Simulation summary

We ran r2SCAN with a full core hole on an O atom (neighbours Ga at 1.93 Å (which has 6 O), Zn at 1.94 Å (5 O), In at 2.07 Å (5 O)) in amorphous InGaZnO4 (defect-free, quenched sample 5, 1 eV broadening, energy scale calibrated to ZnO's measured peak) (remark: such values missed their lab check; a learned potential made the glass) and found that its onset energy of the oxygen K-edge NEXAFS spectrum at the 0.25 Mb level is 531.54 eV, its normalized first moment of the O K-edge XAS spectrum over 528–548 eV is 538.71 eV, its O K-edge XAS peak position (1st of 3 peaks) is 534.5 eV, its energy of the 2nd of 3 peaks in the O K-edge XANES is 540.5 eV and its energy of the 3rd of 3 peaks in the O K-edge XAS spectrum is 546.3 eV.
We ran rev-vdW-DF2 on N2H4 adsorbed on Rh(111) precovered with 4.0 Cl per nm² (1.01 nm² cell) and found that its nearest-neighbour N_ads–Rh_surf distance is 2.13 angstrom, its intra-adsorbate N–H bond length is 1.03 angstrom and its N–N bond length in the adsorbate is 1.47 angstrom.
When the etch step CH3F(g) → CH3 (on 3 Co) + F (on 3 Co) (CH3F breaking its C-F bond) on uncovered Co(0001) surface (0.84 nm² cell) is calculated with transition-state theory on r2SCAN+rVV10 (remark: not checked against measurements), the log10(rate/s⁻¹) per free site, from the gas at 1 Torr and 25 °C is -7.1, the log10(rate/s⁻¹) per free site, from the gas at 1 Torr and 250 °C is -2.4, the log10(rate/s⁻¹) per free site, from the gas at 1 Torr and 600 °C is 0.5, the log10 k (k in s⁻¹) at 25 °C, starting from the adsorbed state is -2.1, the log10 k (k in s⁻¹) at 250 °C, starting from the adsorbed state is 4.5 and the log10 k (k in s⁻¹) at 600 °C, starting from the adsorbed state is 8.1.
When the N vacancy in sinoite (disilicon dinitride oxide) (charge +1) is calculated with DFT (r2SCAN) (remark: the vacancy's electrons may be shared out unevenly), the q_Bader(Si) for one atom at 1.7 Å from the defect center (3rd highest in value of 3 site types there) is 2.46 e, the QTAIM charge on one Si atom 1.7 Å away from the defect center (2nd highest of the 3 different values there) is 2.56 e, the Bader charge of one Si atom 1.7 Å from the defect center (highest of 3 distinct values at that distance) is 2.63 e, the O Bader charge averaged over 3 atoms located 2.6 Å from the center of the defect is -1.63 e, the QTAIM charge of a single N atom 2.7 Å away from the defect centre is -2.29 e and the N Bader charge averaged over 5 atoms located 2.8 Å from the center of the defect is -2.29 e.
When a substitutional Sb impurity at the Zr site in monoclinic zirconia [P21/c] (charge 0, spin 1/2, about C1 symmetry) is calculated with r2SCAN on HSE06 geometries (remark: this charge is never the stable one), the sum of O atomic spin populations is 0.61 electrons, the sum of Sb atomic spin populations is 0.32 electrons and the sum of Zr atomic spin populations is 0.07 electrons.
We ran r2SCAN+rVV10 on an isolated GaN(11-20) slab of 10 cation planes built from the P6_3mc wurtzite phase (with 3 HF taken up on each face per 29 Å² cell) (remark: not checked against measurements; some molecules are loosely bound and turn easily; sensitive to the arrangement of H) and found that its layer-resolved ECoN, cation layer 7 from the higher-E_vac surface is 4.0, its layer-resolved ECoN, cation layer 8 from the higher-E_vac surface is 4.0, its layer-resolved ECoN, cation layer 9 from the higher-E_vac surface is 4.0 and its layer-resolved ECoN, cation layer 10 from the higher-E_vac surface is 4.0.
We ran DFT (PBEsol) on t-phase (P42/nmc) Hf0.5Zr0.5O2 with La and Sc dopants on 3.12% and 3.12% of the cation sites and compensating vacancies on 1.56% of the O sublattice (stress-free, one quasi-random Hf15Zr15LaScO63 cell) (remark: not checked against measurements; the tetragonal cell is distorted, and is tetragonal only on average) and found that its average high-frequency dielectric constant ε∞ is 5.29.
We ran CCSD(T)//ωB97X-D3(BJ) on the gas-phase dissociation mmp → Me2CO + CH2OMe (parent molecule: 1-methoxy-2-methyl-2-propoxyl radical) (remark: not checked against measurements) and found that its bond dissociation energy at 0 K is -0.02 eV.
We ran r2SCAN + defect scattering theory on Al on Zr's site in ZrAl [Cmcm] (remark: not checked against measurements) and found that its average residual resistivity per at.% over crystal directions, dilute limit is 37.0 μΩ cm per at.%, its Δρ0,a/c in the dilute limit is 17.6 μΩ cm per at.%, its dρ_0,b/dc (c → 0) is 50.5 μΩ cm per at.% and its dilute-limit defect resistivity per at.% for current along c is 42.8 μΩ cm per at.%.
We ran r2SCAN+rVV10 on ClF3/hydroxylated m-HfO2(-111), OH density 2.3 nm⁻² terminal and 2.3 nm⁻² bridging (coverage 0.76 per nm², intact) (remark: partly dissociated, with a bond stretched by over 18%; at best metastable, as a reacted form is lower in r2SCAN+rVV10) and found that its E_def(surface) is 0.91 eV, its adsorbate deformation energy is 1.20 eV, its interaction energy (E_int) of the distorted fragments, adsorbate and surface is -4.22 eV, its nonlocal vdW term of the adsorption energy is -0.32 eV, its zero-point energy change upon adsorption (ΔZPE) is 0.03 eV and its highest-frequency harmonic mode of the adsorbate is 586 cm-1.
When a free-standing [2-1-10] nanowire (d = 1.21 nm) of hexagonal molybdenum phosphide [P-6m2] (26 atoms per repeat, as Mo13P13) is calculated with PBEsol on rescaled r2SCAN geometries (remark: this method missed its lab check on elements' work functions), the electron work function is 4.51 eV.
We ran rev-vdW-DF2 with HSE06 band edges on a substitutional W impurity at the Li site in ferroelectric lithium niobate [R3c] (with the pure elements as reservoirs) (remark: an unsure finite-size correction; not checked against measurements) and found that its defect formation enthalpy with the Fermi energy at midgap is -1.46 eV and its favoured charge state with the Fermi energy at the middle of the band gap is 5 e.